Calculated properties

[SevenNet-0 (machine-learned potential)] paramontroseite VO₂, +1.2% biaxial strain in the (010) plane: ΔE vs. the undeformed cell = 1.162 meV/atom, ⟨σ_∥⟩ (tension positive) = 1.055 GPa
[r²SCAN] LaSbS₂F₂ in Pmn2₁, +2.25% biaxial strain in the (001) plane, other dimensions held: ΔE vs. the undeformed cell = 7.391 meV/atom, ⟨σ_∥⟩ (tension positive) = 2.446 GPa
[PET-OMAD-S (machine-learned potential)] NaYAs₂O₇ in C2, +2% uniaxial strain along [100]: ΔE vs. the undeformed cell = 1.291 meV/atom, σ_uniaxial (tensile > 0) = 1.454 GPa
[SevenNet-0 (machine-learned potential)] GaAl₅SbAs₅ in P3m1, -4.5% biaxial strain in the (0001) plane, other dimensions held: ΔE vs. the undeformed cell = 49.39 meV/atom, ⟨σ_∥⟩ (tension positive) = -7.773 GPa
[SevenNet-0 (machine-learned potential)] L12 TiIr3 in Pm-3m, +2% biaxial strain in the (001) plane: ΔE vs. the undeformed cell = 7.664 meV/atom, ⟨σ_∥⟩ (tension positive) = 4.040 GPa
[PET-OMat-S (machine-learned potential)] cubic Mn₂FeGa, -1% biaxial strain in the (001) plane: ΔE vs. the undeformed cell = 1.130 meV/atom, ⟨σ_∥⟩ (tension positive) = -1.583 GPa
[EAM (force field)] Pt in Fm-3m, +1% biaxial strain in the (110) plane, other dimensions held: ΔE vs. the undeformed cell = 5.485 meV/atom, ⟨σ_∥⟩ (tension positive) = 5.636 GPa
[LDA] rock-salt MgSe in Fm-3m, -0.75% uniaxial strain along [111]: ΔE vs. the undeformed cell = 0.452 meV/atom, σ_uniaxial (tensile > 0) = -0.843 GPa